Simulation summary

- tetragonal Hf4NiTe3 (001) (#129), ISPIN = 1: r2SCAN+rVV10 surface energy 0.24 J/m²
- trigonal AuZr28Sc8C32SCl6 (#156): r2SCAN volume 14.4 Å³ per atom
- rhombohedral RhFe3NbZr (10-17) (#160): r2SCAN surface energy 2.51 J/m²
- rhombohedral GaFe3Mn4La6SrO24 (#146): HSE06 theoretical band gap 3.15 eV
- monoclinic Ni5Si4 (001) (#11), ISPIN = 1: r2SCAN surface energy 1.88 J/m²
- cubic MoW2Ta (#225): r2SCAN magnetic moment 0.00 μB per atom
- triclinic Gd16Si7O40As (#1): HSE06 theoretical band gap with spin-orbit coupling 2.29 eV
- monoclinic Ta2Mg5Li4O12 (#5): r2SCAN magnetic moment 0.00 μB per atom
- rhombohedral Zr6C5As2 (0001) (#166): r2SCAN surface energy 0.07 J/m²
- hexagonal RaGeO3 (#194): r2SCAN formation energy -2.34 eV per atom
- monoclinic Ce3La6N10 (#12), He at an interstitial site: PBEsol binding energy of one added He atom -0.26 eV, volume that one added He atom takes up 1.3 Å³, change of the cell's net moment with one He atom added 0.00 μB
- rhombohedral HfO2 (#148): r2SCAN theoretical band gap 4.96 eV; vs measured: HfO2 (phase not stated): band gap = 5.68 eV (approximate value)
- orthorhombic AuSr12Tl11Br24Cl12 (#44): r2SCAN+rVV10 formation energy -1.91 eV per atom
- tetragonal V4SiSb2 (#140): PBEsol bulk modulus 135 GPa
- triclinic Hf3CeO8 (#2): r2SCAN volume 12.2 Å³ per atom
- monoclinic Ga3Mo3Si2As (#5): r2SCAN+rVV10 bulk modulus 190 GPa
- orthorhombic BeGeN2 (#26), Ga dopant on a Ge site: r2SCAN, against HSE06's band edges Ga's acceptor level above the valence-band top 0.45 eV, defect's deepest level, from the nearer band edge 0.45 eV
- orthorhombic Pt3Co2Fe (#65): r2SCAN formation energy -0.23 eV per atom
- Mo5SiB2 (T2): r2SCAN density 8.74 g/cm³, energy above competing phases 3 meV/atom, cohesive energy 6.07 eV/atom, states at Fermi level 0.57 per eV per atom; vs measured: density = 8.8 g/cm³ (T2, tetragonal D8)
- tetragonal VBi9O16 (#85): HSE06 theoretical least direct gap 3.84 eV, theoretical band gap with spin-orbit coupling 3.41 eV
- Sc3Ta2Pb2B8 (R-3m): r2SCAN bulk modulus 136 GPa
- trigonal ordered Rb0.25K0.75Cu3Se2 (#164): r2SCAN bulk modulus 20 GPa
- rhombohedral PaRbSb2 (#166): r2SCAN+rVV10 formation energy -0.59 eV per atom
- monoclinic Sc5Te4Se4 (001) (#10): r2SCAN+rVV10 work function 6.45 eV